r2SCAN meta-GGA gives intermetallic Cr₅Mn₂Fe [P4/mmm] a maximum on-site magnetic moment of 3.20 Bohr magnetons, a net magnetization of 0.68 T and an abs((N_↑ − N_↓)/(N_↑ + N_↓)) at EF of 64 %. r2SCAN meta-GGA predicts that neptunium nickel boride (NpNiB₄) [Cmmm] (remark: the magnetic order is undecided) has a maximum on-site magnetic moment of 2.92 Bohr magnetons, a net magnetization of 0.00 T, an abs((N_↑ − N_↓)/(N_↑ + N_↓)) at EF of 0.0 % and a magnetic energy difference ΔE = E_other − EFM (lowest-energy other order) of -1 meV per magnetic atom.